crystal; space group; theory; real dielectric function ε1(633 nm); imaginary permittivity ε″ at 633 nm
Ni5MgAs3; Cmcm; r2SCAN; -5.6; 18
Mg3Pd2Sn; P4/mmm; r2SCAN; -22; 16
Pd2Mg; I4/mmm; r2SCAN; -6.5; 13
Ga2Zr6B; P-62m; r2SCAN; -3.5; 19
ScPt2In7; I4/mmm; r2SCAN; -4.7; 21
Au7MgCa2; P-4m2; r2SCAN; -7.2; 11
ScLa4Te5; I4/mmm; r²SCAN+rVV10; 1.4; 3.3
Zn4Ag2Sr3; C2/m; r2SCAN; -12; 8.5
Sc3PtAg2; P4/mmm; r2SCAN; -3.8; 6.6
CaAu2Zn10; Fmmm; r2SCAN; -19; 18
AuNb2Ta3; P4/mmm; r2SCAN; -6.9; 16
TaNb2Au2; I4/mmm; r2SCAN; 7.8; 25